Compound; Functional; Remark; Result
isolated Ir atom adsorbed on 1L-MoS₂ at +3% biaxial strain; r2SCAN+rVV10; this method missed its lab check on barriers; ΔE_hop, easy direction 0.577 eV
gas-phase proton-transfer reaction Zr(OH)₂Cl₂ + H₂O → Zr(OH)₃Cl + HCl; PBE0-D3(BJ)//ωB97X-D3(BJ); "the same calculation in ωB97M-V missed its lab check on activation energies; the saddle lies below the separated products"; enthalpy barrier at 298 K with respect to the free reactants on the singlet potential energy surface 17.9 kJ mol⁻¹